Calculated properties

We ran PBEsol on Be substituting for Ga (site 1 of 3) in InGa2As3 (Pmm2) (1 in 8) and found that its computed largest spacing between adjacent energy levels near the Fermi level is 0.240 eV and its computed energy gap between occupied and unoccupied states is 0.000 eV.

When Pd8Sn (I4/mmm) is calculated with vdW-DF-C09, the formation energy from the elements is -0.24 eV/atom.

We ran DD-r2SCANH on substitutional Ga on the In site in InAl3As2Sb2 (Cm) (1 in 4) and found that its computed largest spacing between adjacent energy levels near the Fermi level is 1.298 eV and its computed energy gap between occupied and unoccupied states is 1.298 eV.

We ran r2SCAN on substitutional Ta on the Y site (6-fold site) in Y2VO5 (C2/c) (1 in 8) and found that its net μ_spin per cell is 6 μ_B and its maximum spin magnetic moment on a single atom is 1.481 μ_B.